* VN in P-6m2, Na in solid solution, chemical-potential range limited by precipitation of the pure elements or by vacancies forming spontaneously, without other compounds as competing phases: optB86b-vdW on r²SCAN geometries (remark: the same calculation in r2SCAN missed its lab check; a structure wasn't relaxed in its final electronic state; this route is in doubt) equilibrium activation energy of diffusion by V vacancies, from its most stable site (V-rich) 6.75 eV, equilibrium activation energy of diffusion by V vacancies, from its most stable site (N-rich) 4.01 eV